1. amorphous InGaZnO_x (In/Ga/Zn molar ratio 2/1/2), O atom (bonded to 2 In and 2 Ga; 2.79 Å from the defect) at an O vacancy holding one H (charge +1; as H on metal; the missing O was bonded to 2 In and 1 Zn; nearest metals In at 2.1 Å, Zn at 2.5 Å, Zn at 2.6 Å, In at 2.7 Å and Zn at 3.2 Å): DFT-r2SCAN (remark: such values missed their lab check; a learned potential made the glass) NQCC C_Q for ¹⁷O 2.90 MHz, asymmetry η_Q of the quadrupole coupling tensor 0.17
2. non-crystalline In-Ga oxide of metal composition In:Ga = 3:1, O atom (bonded to 4 In; 3.57 Å from the defect) at an O vacancy holding one H (charge +1; as H on metal; the missing O was bonded to 4 In; nearest metals In at 2.2 Å, In at 2.4 Å, In at 2.6 Å, In at 2.7 Å and Ga at 2.9 Å): DFT-r2SCAN (remark: such values missed their lab check; a learned potential made the glass) NQCC C_Q for ¹⁷O 2.85 MHz, asymmetry η_Q of the quadrupole coupling tensor 0.73
3. non-crystalline Ga-Zn oxide of metal composition Ga:Zn = 1:1, O atom (bonded to 3 Ga; 3.46 Å from the defect) at an O vacancy holding two H (charge +2; as one H on metal and a hydroxyl; the missing O was bonded to 2 Ga and 1 Zn; nearest metals Ga at 1.5 Å, Zn at 2.4 Å, Ga at 2.5 Å, Zn at 3.1 Å and Zn at 3.3 Å): LAK on r2SCAN geometries (remark: such values missed their lab check; a learned potential made the glass) NQCC C_Q for ¹⁷O 5.72 MHz
4. amorphous In-Ga-Zn oxide (In:Ga:Zn = 2:1:3), O atom (bonded to 1 In, 1 Ga and 2 Zn; 3.03 Å from the defect) at an O vacancy holding two H (charge 0; as two H on metals; the missing O was bonded to 2 In and 2 Zn; nearest metals In at 2.2 Å, In at 2.2 Å, Zn at 2.4 Å, Zn at 3.1 Å and Zn at 3.1 Å): HSE06 on r2SCAN geometries (remark: such values missed their lab check; a learned potential made the glass) NQCC C_Q for ¹⁷O 2.30 MHz
5. non-crystalline In-Zn oxide of metal composition In:Zn = 1:3, O atom (bonded to 2 In and 2 Zn; 1.93 Å from the defect) at interstitial H (charge -1; as a hydroxyl; nearest metals Zn at 2.5 Å, Zn at 2.6 Å, Zn at 2.7 Å, Zn at 2.7 Å and Zn at 2.8 Å): DFT-r2SCAN (remark: such values missed their lab check; a learned potential made the glass; it may ionize in a larger cell; metals trap two of the electrons, and in HSE06 such forms are almost never as stable as charge +1; includes a lasting rearrangement of the glass) NQCC C_Q for ¹⁷O 3.14 MHz, asymmetry η_Q of the quadrupole coupling tensor 0.24
6. amorphous InGaZnO_x (In/Ga/Zn molar ratio 5/1/6), O atom (bonded to 3 In and 1 Zn; 2.89 Å from the defect) at interstitial H (charge +1; as a hydroxyl; nearest metals In at 2.6 Å, Zn at 2.7 Å, In at 2.8 Å, In at 2.8 Å and Ga at 2.9 Å): HSE06 on r2SCAN geometries (remark: such values missed their lab check; a learned potential made the glass) NQCC C_Q for ¹⁷O 1.91 MHz
7. amorphous In-Ga oxide (In:Ga = 1:5), O atom (bonded to 1 In and 2 Ga; 2.95 Å from the defect) at an O vacancy (charge +2; the missing O was bonded to 4 Ga; nearest metals Ga at 2.1 Å, Ga at 2.3 Å, Ga at 2.4 Å, Ga at 2.7 Å and Ga at 3.1 Å): LAK on r2SCAN geometries (remark: such values missed their lab check; a learned potential made the glass; includes a lasting rearrangement of the glass) NQCC C_Q for ¹⁷O 6.50 MHz
8. non-crystalline Ga-Zn oxide of metal composition Ga:Zn = 2:1, O atom (bonded to 3 Ga at 1.91 to 1.93 Å), defect-free, quenched sample 8: DFT-r2SCAN (remark: such values missed their lab check; a learned potential made the glass) NQCC C_Q for ¹⁷O 6.27 MHz, asymmetry η_Q of the quadrupole coupling tensor 0.34
9. non-crystalline In-Zn oxide of metal composition In:Zn = 5:1, O atom (bonded to 3 In at 2.03 to 2.16 Å), defect-free, quenched sample 5: HSE06 on r2SCAN geometries (remark: such values missed their lab check; a learned potential made the glass) NQCC C_Q for ¹⁷O 4.67 MHz
10. amorphous InGaZnO_x (In/Ga/Zn molar ratio 1/1/2), O atom (bonded to 2 In and 2 Zn; 2.79 Å from the defect) at an O vacancy (charge 0; the missing O was bonded to 1 In, 1 Ga and 2 Zn; nearest metals Ga at 1.6 Å, In at 1.6 Å, Zn at 2.7 Å, Zn at 2.9 Å and Ga at 3.1 Å): LAK on r2SCAN geometries (remark: such values missed their lab check; a learned potential made the glass) NQCC C_Q for ¹⁷O 1.63 MHz
11. non-crystalline In-Zn oxide of metal composition In:Zn = 2:1, O atom (bonded to 1 In and 3 Zn; 3.52 Å from the defect) at an O vacancy with one H 3.7 Å away (charge -1; as H on metal; the missing O was bonded to 1 In and 2 Zn; the metals nearest to the vacant site are Zn at 1.7 Å, In at 1.8 Å, Zn at 1.8 Å, Zn at 3.0 Å and In at 3.4 Å): DFT-r2SCAN (remark: such values missed their lab check; a learned potential made the glass; it may ionize in a larger cell; metals trap two of the electrons, and in HSE06 such forms are almost never as stable as charge +1) NQCC C_Q for ¹⁷O -2.83 MHz, asymmetry η_Q of the quadrupole coupling tensor 0.56
12. amorphous InGaZnO4 generated with a cooling rate of 3 K/ps, O atom (bonded to 1 In, 1 Ga and 2 Zn; 3.27 Å from the defect) at an O vacancy (charge +2; the missing O was bonded to 1 Ga and 2 Zn; nearest metals Zn at 2.1 Å, Ga at 2.1 Å, Zn at 2.9 Å, In at 2.9 Å and Ga at 3.1 Å): LAK on r2SCAN geometries (remark: such values missed their lab check; a learned potential made the glass; includes a lasting rearrangement of the glass) NQCC C_Q for ¹⁷O 3.08 MHz
13. amorphous InGaZnO_x (In/Ga/Zn molar ratio 1/3/2), O atom (bonded to 1 In, 1 Ga and 2 Zn; 2.79 Å from the defect) at an O vacancy with one H 2.1 Å away (charge -1; as H on metal; the missing O was bonded to 1 In, 1 Ga and 1 Zn; the metals nearest to the vacant site are Zn at 1.5 Å, Ga at 1.6 Å, In at 2.4 Å, Ga at 3.1 Å and Zn at 3.3 Å): LAK on r2SCAN geometries (remark: such values missed their lab check; a learned potential made the glass; the structure isn't a minimum in HSE06; metals trap two of the electrons, and in HSE06 such forms are almost never as stable as charge +1) NQCC C_Q for ¹⁷O 1.51 MHz
14. amorphous Ga-Zn oxide (Ga:Zn = 5:1), O atom (bonded to 2 Ga and 1 Zn at 1.82 to 2.07 Å), defect-free, quenched sample 6: HSE06 on r2SCAN geometries (remark: such values missed their lab check; a learned potential made the glass) NQCC C_Q for ¹⁷O -7.23 MHz
15. amorphous In-Ga-Zn oxide (In:Ga:Zn = 1:4:1), O atom (bonded to 1 In and 2 Ga; 3.55 Å from the defect) at an O vacancy (charge 0; the missing O was bonded to 1 In, 1 Ga and 1 Zn; nearest metals Ga at 1.5 Å, In at 1.8 Å, Zn at 2.5 Å, Ga at 3.3 Å and Ga at 3.5 Å): LAK on r2SCAN geometries (remark: such values missed their lab check; a learned potential made the glass) NQCC C_Q for ¹⁷O 4.57 MHz
16. amorphous InGaZnO_x (In/Ga/Zn molar ratio 1/3/6), O atom (bonded to 1 Ga and 3 Zn at 1.87 to 2.04 Å), defect-free, quenched sample 7: HSE06 on r2SCAN geometries (remark: such values missed their lab check; a learned potential made the glass) NQCC C_Q for ¹⁷O -3.33 MHz
17. amorphous InGaZnO_x (In/Ga/Zn molar ratio 3/2/1), O atom (bonded to 1 In and 2 Ga; 2.83 Å from the defect) at an O vacancy (charge 0; the missing O was bonded to 1 In, 1 Ga and 1 Zn; nearest metals Zn at 1.6 Å, Ga at 1.6 Å, In at 2.2 Å, Ga at 3.2 Å and Ga at 3.7 Å): DFT-r2SCAN (remark: such values missed their lab check; a learned potential made the glass) NQCC C_Q for ¹⁷O 5.67 MHz, asymmetry η_Q of the quadrupole coupling tensor 0.32
18. non-crystalline In-Zn oxide of metal composition In:Zn = 1:1, O atom (of a hydroxyl; neighbours In at 2.13 Å (which has 6 O), In at 2.24 Å (6 O); H at 0.975 Å; 0.98 Å from the defect) at interstitial H (charge +1; as a hydroxyl; nearest metals In at 2.6 Å, In at 2.6 Å, In at 2.8 Å, Zn at 2.9 Å and Zn at 3.1 Å): HSE06 on r2SCAN geometries (remark: such values missed their lab check; a learned potential made the glass) NQCC C_Q for ¹⁷O -5.80 MHz, asymmetry η_Q of the quadrupole coupling tensor 0.70
19. amorphous In-Ga oxide (In:Ga = 1:1), O atom (bonded to 3 Ga at 1.86 to 2.02 Å), defect-free, quenched sample 5: DFT-r2SCAN (remark: such values missed their lab check; a learned potential made the glass) NQCC C_Q for ¹⁷O 4.57 MHz, asymmetry η_Q of the quadrupole coupling tensor 0.60
20. non-crystalline In-Zn oxide of metal composition In:Zn = 1:2, O atom (bonded to 2 In and 2 Zn; 3.68 Å from the defect) at interstitial H (charge +1; as a hydroxyl; nearest metals Zn at 2.5 Å, Zn at 2.5 Å, Zn at 2.7 Å, Zn at 2.7 Å and In at 2.8 Å): HSE06 on r2SCAN geometries (remark: such values missed their lab check; a learned potential made the glass) NQCC C_Q for ¹⁷O 2.63 MHz
21. non-crystalline Ga2O3, O atom (bonded to 4 Ga; 2.59 Å from the defect) at an O vacancy (charge +2; the missing O was bonded to 3 Ga; nearest metals Ga at 1.9 Å, Ga at 1.9 Å, Ga at 2.0 Å, Ga at 3.1 Å and Ga at 3.2 Å): LAK on r2SCAN geometries (remark: such values missed their lab check; a learned potential made the glass) NQCC C_Q for ¹⁷O -3.69 MHz
22. amorphous InGaZnO_x (In/Ga/Zn molar ratio 2/1/1), O atom (bonded to 1 In, 1 Ga and 1 Zn; 3.08 Å from the defect) at an O vacancy (charge +2; the missing O was bonded to 2 In, 1 Ga and 1 Zn; nearest metals In at 2.1 Å, Ga at 2.4 Å, In at 2.7 Å, Zn at 2.7 Å and In at 3.5 Å): DFT-r2SCAN (remark: such values missed their lab check; a learned potential made the glass) NQCC C_Q for ¹⁷O 5.02 MHz, asymmetry η_Q of the quadrupole coupling tensor 0.10
23. amorphous In-Ga-Zn oxide (In:Ga:Zn = 4:1:1), O atom (neighbours Ga at 1.82 Å (which has 4 O), In at 2.08 Å (5 O), In at 2.11 Å (4 O); 2.57 Å from the defect) at an O vacancy (charge 0; the missing O was bonded to 2 In and 1 Ga; nearest metals In at 1.3 Å, In at 1.9 Å, Ga at 2.6 Å, Zn at 3.1 Å and In at 3.9 Å): DFT-r2SCAN (remark: such values missed their lab check; a learned potential made the glass) NQCC C_Q for ¹⁷O 5.83 MHz, asymmetry η_Q of the quadrupole coupling tensor 0.22
24. non-crystalline In-Zn oxide of metal composition In:Zn = 1:5, O atom (bonded to 2 In and 2 Zn; 3.24 Å from the defect) at an O vacancy (charge +2; the missing O was bonded to 1 In and 3 Zn; nearest metals Zn at 2.4 Å, Zn at 2.5 Å, Zn at 2.7 Å, Zn at 3.1 Å and In at 3.1 Å): LAK on r2SCAN geometries (remark: such values missed their lab check; a learned potential made the glass; includes a lasting rearrangement of the glass) NQCC C_Q for ¹⁷O 3.61 MHz